compound	space group	functional	ΔH_mix relative to HgZn₂SSe₂ (Cm) and HgCd₂SSe₂ (Cm) [meV atom⁻¹]
HgZnCdSSe2	P1	SG4	0.651